Relaxed structures from a DFT study of these cases:
- an O vacancy with added NH near the interface of amorphous SiO2 on amorphous InGaZnO4
- an O vacancy near the interface of amorphous SiO2 on amorphous InGaZnO4

They can include metastable forms and reference structures, such as a clean host or a free molecule. Learned potentials proposed many of the starting structures, and made any amorphous part.

A periodic cell (Ga20HIn20NO149Si35Zn20, charge +6), relaxed in r2SCAN:
246
Lattice="11 0 0 0 11 0 0 0 26.3236" pbc="T T T"
O 6.862 4.527 0.007
Si 9.454 10.098 0.111
O 4.746 10.238 0.18
Zn 8.837 2.062 0.289
O 7.809 10.053 0.324
O 6.773 1.875 0.442
Zn 0.501 5.814 0.385
O 10.04 0.576 0.477
O 1.668 7.421 0.472
O 2.05 2.393 0.613
Ga 6.317 0.102 0.747
O 4.669 3.653 0.685
O 2.022 10.28 0.682
O 9.598 6.058 0.9
In 5.412 5.761 1.047
O 6.541 7.541 1.116
O 10.169 9.057 1.145
In 0.925 0.845 1.485
In 8.574 7.684 1.487
O 9.131 3.298 1.781
Ga 1.111 8.705 1.788
Zn 2.934 3.652 1.871
O 1.12 4.729 2.02
O 6.167 10.842 2.548
Ga 10.695 3.681 2.621
O 4.137 5.579 2.695
Zn 4.636 9.539 2.662
Zn 7.801 2.54 2.849
O 2.816 8.639 2.788
O 0.249 7.487 3.042
O 0.686 10.326 3.039
O 0.515 2.106 3.099
O 8.169 8.573 3.339
O 3.65 0.094 3.506
O 6.109 2.904 3.514
O 6.741 5.495 3.644
Zn 1.057 5.856 3.613
O 3.427 3.171 3.727
Ga 5.074 4.42 3.846
Zn 3.59 7.149 3.8
Zn 7.724 10.418 3.764
O 8.568 1.193 4
Ga 2.248 10.077 4.035
In 5.235 1.174 4.136
Zn 6.808 7.372 4.205
O 10.341 4.497 4.302
O 5.139 8.315 4.276
In 9.981 8.258 4.409
In 10.644 0.812 4.494
In 8.293 4.784 4.831
Ga 2.698 2.28 5.149
O 2.268 6.277 5.088
O 9.741 10.09 5.253
O 6.52 10.967 5.334
O 1.708 0.735 5.354
O 8.528 6.841 5.356
O 2.14 9.082 5.57
O 4.761 4.86 5.671
Zn 5.367 9.399 5.89
O 4.381 1.995 6.051
Zn 10.88 3.664 6.106
O 7.384 3.397 6.15
In 7.954 1.261 6.264
O 10.051 1.896 6.285
O 1.847 3.51 6.364
Ga 3.03 5.02 6.378
O 10.793 7.801 6.484
Ga 1.66 7.592 6.556
Ga 5.552 3.563 6.851
O 9.522 4.858 6.995
Ga 9.418 6.683 6.971
O 6.502 8.223 6.997
Zn 10.148 9.843 7.088
In 2.198 10.54 7.129
O 4.3 10.236 7.252
O 2.253 6.141 7.638
O 8.418 10.642 7.724
Ga 4.639 0.931 7.789
O 6.218 1.886 7.821
O 3.938 3.986 7.988
Zn 5.932 6.711 7.974
Ga 8.19 4.094 8.132
O 6.473 4.901 8.126
O 0.359 10.845 8.146
Zn 10.383 1.523 8.245
O 1.923 8.669 8.209
Ga 7.575 9.106 8.162
O 2.834 1.237 8.42
Ga 2.358 3.046 8.495
O 8.756 7.552 8.469
O 8.652 2.403 8.726
O 0.525 3.091 8.921
In 2.87 7.157 9.341
O 4.866 7.646 9.329
Ga 6.987 1.642 9.546
O 9.079 5.046 9.65
O 5.118 0.541 9.733
Zn 4.931 4.075 9.796
Zn 0.979 9.727 9.763
H 0.39 7.268 9.884
O 7.182 9.107 9.97
Ga 8.608 6.764 10.14
Ga 10.472 3.925 10.195
In 5.084 9.524 10.161
O 3.175 3.086 10.313
O 6.543 3.231 10.437
O 1.041 7.659 10.484
In 3.133 1.034 10.739
O 3.793 5.705 10.707
O 10.552 10.667 10.745
O 2.781 9.854 10.773
O 7.71 0.788 11.045
O 6.828 6.325 11.237
O 0.569 5.004 11.274
In 8.658 9.914 11.268
Zn 2.476 4.394 11.499
O 9.343 7.705 11.491
O 9.862 2.758 11.562
Ga 4.942 6.632 11.832
Ga 10.768 1.101 11.911
N 7.638 5.505 11.94
O 1.521 1.619 12.138
In 7.714 2.579 12.14
O 4.935 8.492 12.139
In 0.267 6.971 12.366
O 4.03 0.37 12.535
O 7.095 4.834 12.761
In 2.951 9.383 12.9
Zn 0.181 4.034 13
O 5.799 2.54 13.079
O 7.747 9.507 13.153
O 9.978 0.067 13.306
O 2.271 7.203 13.271
O 4.478 5.659 13.354
Si 4.986 1.196 13.549
O 2.17 4.525 13.458
O 10.228 5.643 13.65
Zn 8.675 7.888 13.691
O 10.593 8.47 13.703
Ga 5.913 9.151 13.735
O 6.029 0.072 14.047
Si 2.953 5.868 13.969
O 1.431 10.405 13.967
O 8.335 2.092 14.128
O 10.951 2.582 14.174
O 6.604 7.476 14.216
Si 10.867 9.988 14.186
Zn 7.982 0.18 14.254
In 1.879 1.601 14.289
O 3.984 1.992 14.585
O 4.166 9.21 14.642
In 5.11 3.856 14.656
Si 9.586 2.582 15.07
Si 9.824 5.544 15.233
O 6.524 5.026 15.405
O 8.627 6.66 15.402
O 9.249 4.082 15.542
Si 6.947 6.547 15.527
O 3.29 5.762 15.559
O 10.279 10.101 15.692
O 0.113 5.832 16.128
Si 4.044 9.649 16.245
O 9.778 1.602 16.321
O 1.734 1.949 16.251
O 5.425 10.416 16.521
O 7.901 10.886 16.462
O 2.778 10.575 16.562
Si 9.522 0.069 16.756
O 4.363 3.767 16.82
O 6.484 7.279 16.869
Si 3.492 5.17 17.087
O 6.188 1.826 17.243
O 4.07 8.335 17.151
Si 6.523 0.228 17.34
Si 2.369 0.975 17.344
O 2.038 4.901 17.691
Si 0.543 5.562 17.675
Si 4.907 2.598 17.913
Si 5.225 7.462 17.885
O 4.455 6.037 18.039
O 3.714 1.547 18.064
O 0.595 7.025 18.335
O 9.91 10.742 18.256
O 10.492 4.582 18.398
O 1.317 0.706 18.519
O 6.606 10.702 18.853
Si 10.861 0.692 19.204
O 10.056 2.092 19.229
O 5.861 8.152 19.201
O 5.347 3.299 19.281
O 2.646 8.091 19.636
Si 10.313 3.612 19.694
Si 1.179 7.417 19.786
Si 5.943 9.64 19.907
O 4.394 9.983 20.23
O 3.165 4.125 20.401
O 0.687 3.549 20.525
O 0.207 8.475 20.51
Si 4.745 3.966 20.637
O 9.098 4.168 20.628
O 0.059 0.093 20.67
O 1.323 6.072 20.659
O 5.34 5.462 20.854
Si 3.372 8.893 20.851
Si 1.775 4.583 21.065
O 6.734 9.705 21.301
Si 0.632 9.772 21.394
O 2.234 9.718 21.647
O 4.119 7.761 21.764
O 5.023 3.054 21.943
Si 5.032 6.465 22.089
Si 8.839 4 22.215
O 7.566 3.074 22.522
O 6.463 6.996 22.591
O 1.903 4.563 22.674
O 6.125 0.863 22.794
O 10.223 3.445 22.846
O 10.948 9.733 22.835
Si 6.816 10.402 22.781
O 8.921 8.051 22.875
Si 6.136 2.456 22.953
O 8.571 5.413 23.036
O 8.41 10.628 23.057
O 4.335 5.553 23.265
Si 7.901 6.885 23.273
Si 9.486 9.481 23.404
Si 2.917 4.993 23.836
O 6.151 9.518 23.948
Si 10.615 3.381 24.407
O 5.787 2.848 24.517
O 0.773 2.272 24.665
O 2.31 6.27 24.656
O 3.028 3.646 24.775
O 7.674 6.924 24.903
O 2.982 8.995 25.016
O 9.732 9.477 25
O 3.027 0.84 25.1
O 9.136 3.072 25.086
O 10.905 4.825 25.121
Si 2.272 2.302 25.308
In 6.076 8.321 25.526
In 8.723 5.146 25.59
Si 2.818 7.473 25.611
Si 3.193 10.391 25.853
Si 5.938 3.186 26.089
O 4.356 7.09 26.055

A periodic cell (Ga20HIn20NO149Si35Zn20, charge +6), relaxed in HSE06:
246
Lattice="11 0 0 0 11 0 0 0 26.3236" pbc="T T T"
O 6.773 4.486 0.108
Si 9.443 10.089 0.096
Zn 8.765 1.979 0.194
O 4.561 10.345 0.326
O 10.039 0.569 0.39
O 6.705 1.823 0.418
Zn 0.454 5.847 0.417
O 7.834 10.066 0.422
O 1.667 7.411 0.508
O 1.914 2.377 0.575
Ga 6.256 0.021 0.695
O 4.579 3.61 0.695
O 1.888 10.265 0.662
O 6.566 7.444 0.873
In 5.337 5.748 1.075
O 9.572 6.087 1.055
O 10.167 9.053 1.123
In 8.511 7.758 1.445
In 0.843 0.842 1.492
O 9.063 3.278 1.675
Zn 2.839 3.596 1.839
Ga 1.068 8.725 1.799
O 1.042 4.711 2.031
O 6.109 10.864 2.523
Ga 10.589 3.683 2.599
Zn 4.498 9.644 2.558
O 4.071 5.614 2.693
Zn 7.731 2.485 2.761
O 2.745 8.687 2.803
O 0.63 10.356 3.046
O 0.403 2.109 3.078
O 0.23 7.516 3.073
O 8.106 8.566 3.313
O 3.575 0.139 3.545
O 6.073 2.923 3.516
O 6.647 5.511 3.6
Zn 1.038 5.87 3.584
O 3.36 3.175 3.692
Zn 7.648 10.423 3.739
Ga 4.98 4.412 3.824
Zn 3.539 7.2 3.809
O 8.508 1.194 3.97
In 5.199 1.186 4.109
Ga 2.174 10.109 4.065
Zn 6.728 7.379 4.164
O 5.088 8.362 4.209
O 10.184 4.452 4.279
In 9.91 8.235 4.396
In 10.569 0.806 4.481
In 8.167 4.775 4.78
Ga 2.636 2.281 5.122
O 2.213 6.295 5.084
O 9.705 10.065 5.219
O 8.47 6.815 5.32
O 6.464 10.99 5.324
O 1.63 0.749 5.356
O 4.694 4.853 5.645
O 2.054 9.099 5.592
Zn 5.254 9.424 5.832
O 4.32 2.009 6.003
O 7.325 3.424 6.149
Zn 10.791 3.649 6.071
In 7.891 1.268 6.267
O 9.978 1.87 6.272
O 1.775 3.53 6.309
Ga 2.964 5.027 6.36
O 10.73 7.775 6.508
Ga 1.611 7.61 6.589
Ga 5.48 3.563 6.819
Ga 9.361 6.636 6.922
O 9.48 4.83 7.045
O 6.239 8.215 7.044
Zn 10.092 9.835 7.064
In 2.115 10.549 7.147
O 4.21 10.265 7.202
O 2.292 6.193 7.635
O 8.335 10.567 7.648
Ga 4.567 0.947 7.726
O 6.129 1.913 7.785
O 3.867 3.973 7.944
Ga 8.121 4.045 8.122
Zn 5.801 6.7 8.053
Ga 7.44 9.074 8.083
Zn 10.337 1.517 8.236
O 6.403 4.895 8.155
O 1.899 8.682 8.244
O 0.288 10.819 8.157
O 8.475 7.416 8.342
O 2.79 1.232 8.396
Ga 2.321 3.026 8.481
O 8.541 2.323 8.649
O 0.496 3.088 8.904
In 2.671 7.139 9.448
Ga 6.879 1.627 9.531
O 4.798 7.597 9.614
O 5.114 0.56 9.684
Zn 4.902 4.093 9.738
O 9.022 4.934 9.729
Zn 0.972 9.662 9.828
O 7.118 9.172 9.899
Ga 8.505 6.657 9.996
Ga 10.529 3.946 10.216
In 5.051 9.58 10.202
O 3.166 3.046 10.274
O 6.492 3.227 10.415
O 3.76 5.638 10.646
H 10.427 7.862 10.607
O 1.079 7.771 10.68
O 10.534 10.701 10.748
In 3.165 1.052 10.762
O 2.855 9.937 10.811
O 9.512 7.804 11.003
O 7.666 0.84 11.052
In 8.612 9.98 11.123
O 0.651 4.962 11.303
O 6.977 6.376 11.273
O 9.898 2.748 11.531
Zn 2.562 4.346 11.507
Ga 4.966 6.758 11.536
Ga 10.814 1.122 11.903
In 7.74 2.698 12.036
O 1.572 1.596 12.187
O 5.013 8.572 12.174
N 7.695 6.164 12.45
O 4.136 0.447 12.543
In 0.549 6.93 12.465
O 7.706 5.057 12.808
In 3.045 9.417 12.918
Zn 0.345 4.043 13.037
O 7.815 9.486 13.026
O 5.9 2.631 13.133
O 4.694 5.828 13.19
O 10.074 0.12 13.334
O 2.366 4.625 13.433
O 2.447 7.283 13.412
Si 5.09 1.264 13.56
O 10.603 8.485 13.55
O 10.377 5.658 13.658
Ga 5.987 9.219 13.747
Si 3.227 5.929 13.913
Zn 8.722 8.026 13.941
O 6.158 0.139 14.033
Zn 8.102 0.259 14.009
O 8.454 2.172 14.003
O 1.486 10.359 14
Si 10.913 9.964 14.142
O 0.093 2.613 14.204
In 1.96 1.538 14.334
O 4.064 2.03 14.594
O 6.737 7.754 14.603
In 5.193 3.89 14.719
O 4.264 9.321 14.659
Si 9.677 2.571 15.014
Si 9.94 5.519 15.228
O 6.619 5.117 15.314
O 9.358 4.061 15.536
O 3.624 5.648 15.493
O 8.76 6.638 15.454
O 10.214 9.967 15.605
Si 7.087 6.58 15.681
O 0.236 5.807 16.103
O 9.827 1.498 16.188
O 1.813 1.783 16.304
Si 4.204 9.648 16.28
O 5.497 10.537 16.567
O 7.969 10.834 16.634
O 2.889 10.451 16.698
Si 9.584 10.991 16.715
O 4.534 3.751 16.885
Si 3.652 5.152 17.086
O 4.377 8.284 17.09
O 6.743 7.063 17.161
Si 2.509 0.88 17.418
O 6.352 1.84 17.439
Si 6.616 0.227 17.468
O 2.166 4.91 17.597
Si 0.658 5.531 17.643
Si 5.026 2.594 18.008
Si 5.39 7.4 17.99
O 3.843 1.53 18.08
O 4.52 6.031 18.103
O 10.165 10.643 18.145
O 0.654 6.986 18.315
O 10.633 4.522 18.353
O 1.532 0.626 18.657
O 10.228 2.005 19.048
O 6.609 10.656 18.971
Si 0.01 0.606 19.157
O 5.892 8.118 19.34
O 5.355 3.347 19.377
Si 10.397 3.501 19.597
O 2.633 8.038 19.678
Si 1.157 7.382 19.79
Si 5.917 9.618 20.014
O 4.355 9.949 20.265
O 9.083 3.902 20.45
O 0.713 3.484 20.523
O 3.173 4.232 20.474
O 0.177 8.446 20.487
O 0.033 0.051 20.654
Si 4.742 4.013 20.719
O 1.23 6.037 20.666
Si 3.329 8.869 20.884
O 5.394 5.488 20.99
Si 1.73 4.574 21.092
Si 0.585 9.732 21.393
O 6.628 9.678 21.45
O 2.18 9.68 21.67
O 4.074 7.761 21.829
O 4.97 3.062 21.998
Si 8.768 3.985 22.029
Si 4.959 6.468 22.198
O 8.423 5.522 22.403
O 7.524 3.079 22.494
O 1.797 4.557 22.699
O 10.126 3.597 22.816
O 8.779 8.098 22.834
O 10.879 9.688 22.822
O 6.081 0.885 22.867
O 6.295 7.043 22.944
Si 6.78 10.437 22.889
Si 6.107 2.481 22.986
O 8.383 10.671 23.076
Si 7.913 6.802 23.175
O 4.213 5.53 23.3
Si 9.416 9.48 23.397
Si 2.798 4.981 23.869
O 6.193 9.643 24.171
Si 10.508 3.437 24.369
O 5.761 2.897 24.537
O 0.662 2.314 24.59
O 2.2 6.275 24.666
O 2.924 3.634 24.789
O 7.868 6.655 24.803
O 9.04 3.079 25.041
O 2.949 8.987 25.045
O 9.647 9.425 24.99
O 2.878 0.819 25.073
O 10.797 4.826 25.182
In 6.095 7.955 25.212
Si 2.139 2.286 25.274
Si 2.771 7.462 25.614
In 8.695 5.025 25.879
Si 3.092 10.4 25.876
O 4.315 7.008 25.974
Si 5.86 3.152 26.126

A periodic cell (Ga20HIn20NO149Si35Zn20, charge +5, net moment 1 μB), relaxed in HSE06:
246
Lattice="11 0 0 0 11 0 0 0 26.3236" pbc="T T T"
O 6.809 4.527 0.052
Si 9.382 10.088 0.099
O 4.669 10.283 0.153
Zn 8.769 2.066 0.277
O 7.739 10.065 0.282
O 9.972 0.569 0.437
O 6.7 1.868 0.411
Zn 0.456 5.823 0.402
O 1.628 7.436 0.499
O 1.977 2.382 0.596
O 4.592 3.678 0.643
Ga 6.239 0.101 0.732
O 1.968 10.294 0.678
O 9.559 6.055 0.943
In 5.358 5.766 1.054
O 6.581 7.481 1.05
O 10.088 9.069 1.155
In 0.842 0.837 1.463
In 8.568 7.671 1.576
O 9.056 3.27 1.798
Ga 1.057 8.714 1.83
Zn 2.863 3.634 1.866
O 1.033 4.72 2.036
O 6.104 10.816 2.528
Ga 10.612 3.667 2.641
O 4.1 5.584 2.687
Zn 4.568 9.54 2.71
O 2.741 8.638 2.825
Zn 7.724 2.499 2.877
O 0.652 10.333 3.014
O 0.422 2.08 3.075
O 0.148 7.49 3.062
O 5.955 2.866 3.319
O 8.109 8.534 3.401
O 3.619 0.059 3.598
Zn 0.964 5.85 3.635
O 3.32 3.186 3.719
O 6.69 5.46 3.673
Ga 5.016 4.396 3.826
Zn 3.521 7.132 3.819
Zn 7.647 10.392 3.766
O 8.518 1.14 3.984
In 5.199 1.181 4.146
Ga 2.172 10.082 4.071
O 10.258 4.474 4.327
Zn 6.737 7.324 4.277
O 5.077 8.292 4.268
In 10.579 0.795 4.488
In 9.913 8.2 4.489
In 8.217 4.746 4.884
Ga 2.62 2.281 5.138
O 2.188 6.28 5.099
O 9.781 10.052 5.257
O 6.458 10.965 5.332
O 1.635 0.733 5.354
O 8.482 6.786 5.386
O 4.68 4.847 5.637
O 2 9.081 5.598
O 7.196 3.261 5.897
Zn 5.27 9.404 5.876
O 4.302 1.994 6.007
Zn 10.793 3.647 6.146
In 7.895 1.256 6.297
O 9.992 1.866 6.273
O 1.78 3.517 6.356
Ga 2.966 5.025 6.376
Ga 1.579 7.59 6.615
O 10.697 7.723 6.564
Ga 5.518 3.56 6.793
Ga 9.319 6.595 7.026
O 6.348 8.168 6.953
O 9.354 4.763 7.057
Zn 10.11 9.835 7.111
O 4.21 10.254 7.235
In 2.112 10.536 7.152
Ga 4.555 0.957 7.721
O 2.228 6.151 7.655
O 8.347 10.543 7.651
O 6.131 1.894 7.778
O 3.9 3.987 7.948
O 6.452 4.873 8.046
Zn 5.805 6.699 8.04
Ga 7.467 9.03 8.082
Zn 10.35 1.538 8.247
O 1.848 8.678 8.228
O 0.301 10.847 8.186
O 2.785 1.248 8.398
Ga 8.121 4.061 8.387
O 8.476 7.39 8.444
Ga 2.34 3.053 8.48
O 8.533 2.283 8.62
O 0.51 3.121 8.911
O 4.685 7.674 9.321
In 2.669 7.142 9.441
Ga 6.855 1.587 9.522
O 5.095 0.57 9.694
Zn 4.94 4.144 9.736
O 9.078 4.962 9.786
Zn 0.952 9.659 9.832
O 7.065 9.226 9.868
Ga 8.329 6.641 10.149
In 4.986 9.542 10.095
O 3.192 3.081 10.28
O 6.586 3.271 10.313
Ga 10.58 3.961 10.262
H 10.316 7.879 10.547
In 3.158 1.067 10.737
O 3.833 5.7 10.674
O 1.087 7.784 10.672
O 2.84 9.949 10.774
O 10.503 10.675 10.765
O 7.649 0.836 11.046
O 6.787 6.354 11.039
O 9.467 7.814 11.043
In 8.57 9.966 11.113
O 0.69 4.973 11.344
O 9.903 2.721 11.503
Zn 2.619 4.405 11.508
Ga 5.106 6.684 11.634
Ga 10.792 1.101 11.908
In 7.773 2.688 12.008
O 1.553 1.588 12.146
O 4.977 8.541 12.129
In 0.494 6.963 12.429
O 4.062 0.463 12.556
N 8.091 5.854 12.551
O 7.731 4.827 12.942
In 3.026 9.381 12.861
O 5.893 2.619 13.04
O 7.792 9.475 13.022
Zn 0.421 4.071 13.098
O 4.68 5.76 13.278
O 10.053 0.105 13.355
O 2.417 7.251 13.382
Si 5.08 1.271 13.517
O 2.388 4.579 13.459
O 10.574 8.474 13.6
O 10.418 5.669 13.693
Ga 5.96 9.196 13.695
Si 3.186 5.923 13.949
Zn 8.685 7.993 13.9
O 6.128 0.125 13.971
Zn 8.07 0.238 14.045
O 8.436 2.147 14.015
O 1.48 10.339 13.954
O 0.078 2.587 14.165
Si 10.91 9.96 14.157
In 1.99 1.524 14.254
O 6.712 7.713 14.545
O 4.095 2.066 14.57
In 5.211 3.922 14.627
O 4.234 9.288 14.619
Si 9.674 2.566 14.994
Si 9.94 5.529 15.249
O 6.572 5.106 15.423
O 9.362 4.061 15.511
O 3.518 5.733 15.538
O 8.74 6.628 15.454
Si 7.063 6.584 15.673
O 10.284 10.003 15.654
O 0.218 5.814 16.145
O 9.837 1.539 16.212
O 1.82 1.8 16.213
Si 4.167 9.643 16.233
O 5.473 10.528 16.483
O 7.956 10.864 16.514
Si 9.573 0.028 16.706
O 2.856 10.455 16.656
O 4.475 3.763 16.85
Si 3.619 5.168 17.087
O 6.728 7.141 17.13
O 4.336 8.305 17.084
O 6.306 1.844 17.334
Si 6.591 0.237 17.365
Si 2.467 0.895 17.352
O 2.146 4.925 17.654
Si 0.643 5.554 17.684
Si 4.984 2.59 17.936
O 3.805 1.519 18.032
Si 5.367 7.423 17.965
O 4.522 6.041 18.084
O 10.042 10.718 18.187
O 0.643 7.024 18.329
O 10.6 4.566 18.401
O 1.434 0.696 18.558
O 6.605 10.663 18.864
Si 10.949 0.666 19.163
O 10.153 2.067 19.152
O 5.351 3.288 19.326
O 5.875 8.14 19.315
O 2.647 8.126 19.633
Si 10.355 3.575 19.666
Si 1.198 7.421 19.784
Si 5.946 9.65 19.956
O 4.397 9.991 20.278
O 3.147 4.091 20.43
O 9.083 4.066 20.547
O 0.21 8.45 20.524
O 0.069 0.068 20.637
O 0.676 3.541 20.574
O 1.352 6.063 20.627
Si 4.724 3.948 20.666
O 5.303 5.447 20.889
Si 3.361 8.902 20.869
Si 1.767 4.582 21.083
O 6.738 9.758 21.34
Si 0.618 9.759 21.397
O 2.215 9.714 21.664
O 4.068 7.748 21.777
O 4.992 3.036 21.966
Si 8.805 3.993 22.138
Si 4.992 6.465 22.108
O 7.534 3.08 22.49
O 6.413 7.028 22.59
O 1.871 4.617 22.687
O 10.165 3.465 22.834
O 8.543 5.454 22.813
O 8.873 8.078 22.849
O 10.912 9.74 22.825
Si 6.806 10.423 22.829
O 6.111 0.876 22.866
Si 6.12 2.472 22.973
O 8.396 10.652 23.105
Si 7.883 6.871 23.2
O 4.301 5.564 23.292
Si 9.458 9.483 23.411
Si 2.885 5.003 23.862
O 6.143 9.514 23.972
Si 10.54 3.428 24.397
O 5.771 2.907 24.514
O 0.694 2.318 24.659
O 2.294 6.261 24.713
O 2.97 3.633 24.759
O 7.672 6.845 24.828
O 2.913 9 25.02
O 9.7 9.441 25.004
O 2.925 0.838 25.067
O 9.073 3.118 25.09
O 10.822 4.872 25.107
Si 2.194 2.304 25.294
In 6.108 8.275 25.506
Si 2.785 7.493 25.645
In 8.666 5.154 25.666
Si 3.127 10.404 25.845
Si 5.882 3.198 26.098
O 4.332 7.136 26.079

A periodic cell (Ga20HIn20NO149Si35Zn20, charge +4, net moment 2 μB), relaxed in HSE06:
246
Lattice="11 0 0 0 11 0 0 0 26.3236" pbc="T T T"
O 6.849 4.513 0.013
Si 9.406 10.095 0.116
O 4.733 10.248 0.096
O 7.755 10.07 0.27
O 6.745 1.857 0.405
Zn 8.811 2.09 0.387
O 10.004 0.562 0.509
Zn 0.467 5.781 0.493
O 1.664 7.394 0.499
O 4.638 3.654 0.646
Ga 6.266 0.11 0.734
O 2.004 2.352 0.663
O 2.023 10.266 0.728
O 9.552 6.031 0.922
In 5.415 5.755 1.017
O 6.608 7.494 1.076
O 10.107 9.049 1.141
In 0.888 0.788 1.562
In 8.605 7.652 1.605
O 9.124 3.211 1.948
Zn 2.921 3.631 1.917
Ga 1.125 8.659 1.853
O 1.086 4.699 2.112
O 6.092 10.812 2.517
Ga 10.704 3.623 2.741
O 4.204 5.522 2.672
Zn 4.602 9.51 2.772
O 2.796 8.579 2.863
O 0.16 7.444 2.993
Zn 7.84 2.443 3.078
O 0.685 10.243 3.089
O 0.475 2.016 3.189
O 6.037 2.823 3.297
O 8.184 8.577 3.418
O 3.592 0.05 3.518
O 3.408 3.073 3.728
O 6.799 5.484 3.678
Ga 5.174 4.384 3.81
Zn 0.952 5.864 3.768
Zn 3.654 7.076 3.804
Zn 7.548 10.358 3.782
O 8.585 0.991 4.108
In 5.129 1.204 4.122
Ga 2.229 10.034 4.134
O 5.147 8.302 4.34
O 10.348 4.502 4.383
Zn 6.804 7.345 4.362
In 10.005 8.255 4.461
In 10.649 0.746 4.652
In 8.32 4.849 4.95
O 2.385 6.232 5.05
Ga 2.636 2.271 5.179
O 6.384 10.952 5.332
O 1.705 0.686 5.428
O 8.473 6.893 5.43
O 10.159 9.943 5.536
O 4.78 4.797 5.594
O 2.358 9.075 5.703
O 7.281 3.284 5.814
O 4.311 1.943 6.009
O 10.995 7.166 6.039
Zn 5.283 9.369 6.022
Zn 10.842 3.741 6.242
In 7.884 1.29 6.268
O 10.024 1.964 6.299
O 1.844 3.55 6.381
Ga 3.1 5.031 6.376
Ga 1.702 7.548 6.529
Ga 5.657 3.647 6.81
Ga 9.491 6.752 6.983
O 9.389 4.905 7.099
O 6.429 8.145 7.093
In 2.127 10.527 7.26
Zn 10.11 9.839 7.433
O 4.304 10.268 7.507
O 2.364 6.185 7.635
Ga 4.577 1.084 7.731
O 6.199 1.981 7.746
O 8.316 10.774 7.664
O 3.986 3.997 7.932
O 6.543 4.959 7.949
Ga 7.584 9.149 8.038
O 9.207 8.117 8.172
O 1.524 8.63 8.222
Zn 10.336 1.626 8.256
O 0.359 10.993 8.306
O 2.794 1.329 8.35
Ga 2.344 3.126 8.431
Ga 8.162 4.189 8.394
Zn 5.861 6.775 8.373
O 8.591 2.442 8.714
O 0.504 3.255 8.872
O 4.474 7.819 9.223
In 2.55 7.211 9.442
Ga 6.894 1.712 9.527
O 5.113 0.791 9.723
In 4.888 9.714 9.733
Zn 4.912 4.21 9.755
O 9.073 5.085 9.809
O 6.989 9.324 9.772
H 9.593 7.92 9.858
Zn 0.909 9.772 9.932
O 3.146 3.177 10.241
O 6.585 3.398 10.322
Ga 10.548 4.003 10.254
O 6.408 6.396 10.434
O 3.7 5.767 10.619
O 2.868 10.146 10.605
In 3.137 1.192 10.739
Ga 8.167 6.396 10.71
O 9.354 7.813 10.812
O 10.384 10.693 10.787
O 7.657 0.938 11.058
O 1.462 8.083 11.058
In 8.44 10.005 11.095
O 0.627 5.081 11.316
O 9.85 2.817 11.523
Zn 2.54 4.47 11.476
Ga 4.979 6.736 11.558
Ga 10.665 1.146 11.907
O 1.426 1.669 12.047
In 7.711 2.783 12.056
O 4.862 8.539 12.073
In 0.394 6.988 12.402
N 8.096 6.025 12.628
In 2.851 9.212 12.639
O 3.801 0.634 12.681
O 5.798 2.654 12.983
O 7.75 4.912 12.984
O 7.663 9.426 12.96
Zn 0.396 4.05 13.095
O 4.615 5.781 13.212
O 9.921 0.107 13.339
O 2.374 4.497 13.425
Si 4.999 1.322 13.531
O 2.294 7.174 13.489
O 10.404 8.472 13.519
Ga 5.822 9.174 13.631
O 10.463 5.649 13.731
O 6.03 0.119 13.84
O 1.373 10.279 13.772
Si 3.129 5.867 13.93
Zn 8.545 7.939 13.854
Zn 7.959 0.23 13.997
O 8.348 2.15 14.028
In 2.018 1.445 14.099
O 0.011 2.528 14.114
Si 10.81 9.944 14.079
O 4.108 9.278 14.523
In 5.174 3.948 14.612
O 6.62 7.735 14.584
O 4.148 2.106 14.69
Si 9.628 2.546 14.97
Si 9.9 5.517 15.251
O 6.534 5.105 15.422
O 8.691 6.614 15.446
O 9.344 4.041 15.509
O 3.519 5.611 15.507
O 10.286 9.994 15.617
Si 7.018 6.584 15.674
O 1.794 1.705 16.059
Si 4.102 9.595 16.138
O 9.776 1.526 16.2
O 0.139 5.813 16.199
O 5.417 10.487 16.377
O 7.91 10.814 16.429
O 2.798 10.38 16.632
Si 9.529 0.001 16.651
O 4.462 3.735 16.901
O 4.315 8.264 17
Si 3.581 5.11 17.084
O 6.696 7.1 17.151
Si 6.536 0.173 17.279
Si 2.413 0.851 17.251
O 6.26 1.778 17.3
O 2.1 4.867 17.631
Si 0.604 5.509 17.708
Si 4.943 2.518 17.919
Si 5.309 7.396 17.933
O 3.741 1.466 17.966
O 4.444 6.031 18.073
O 9.957 10.703 18.152
O 1.344 0.725 18.438
O 0.64 6.966 18.376
O 10.579 4.518 18.45
O 6.552 10.586 18.775
Si 10.898 0.631 19.116
O 10.092 2.027 19.214
O 5.334 3.161 19.337
O 5.795 8.103 19.298
Si 10.333 3.533 19.717
O 2.654 8.082 19.651
Si 1.219 7.352 19.82
Si 5.918 9.616 19.915
O 4.386 9.971 20.298
O 3.132 3.965 20.423
O 0.659 3.483 20.617
O 9.091 4.064 20.624
O 0.224 8.361 20.577
O 0.1 10.983 20.562
Si 4.714 3.861 20.656
O 1.405 5.992 20.652
O 5.254 5.379 20.852
Si 3.373 8.858 20.884
Si 1.783 4.5 21.102
O 6.754 9.748 21.273
Si 0.63 9.71 21.386
O 2.223 9.664 21.68
O 4.093 7.703 21.784
O 5.009 2.991 21.977
Si 5.011 6.404 22.082
Si 8.827 3.963 22.216
O 7.551 3.049 22.541
O 6.47 6.938 22.486
O 1.92 4.542 22.703
O 10.914 9.747 22.808
Si 6.814 10.379 22.78
O 6.116 0.83 22.861
O 10.186 3.421 22.9
O 8.901 8.049 22.873
Si 6.13 2.426 22.988
O 8.578 5.412 22.951
O 8.4 10.623 23.056
Si 7.883 6.86 23.217
O 4.345 5.514 23.292
Si 9.468 9.477 23.407
Si 2.923 4.967 23.875
O 6.172 9.416 23.889
O 5.769 2.856 24.523
Si 10.579 3.4 24.463
O 0.728 2.287 24.717
O 2.337 6.255 24.68
O 2.987 3.622 24.812
O 7.627 6.868 24.833
O 2.919 8.987 25.034
O 9.72 9.495 24.997
O 2.955 0.825 25.114
O 10.879 4.853 25.143
O 9.119 3.102 25.169
Si 2.222 2.287 25.361
In 6.116 8.337 25.549
In 8.693 5.176 25.606
Si 2.81 7.468 25.641
Si 3.156 10.38 25.866
Si 5.921 3.175 26.1
O 4.36 7.129 26.078
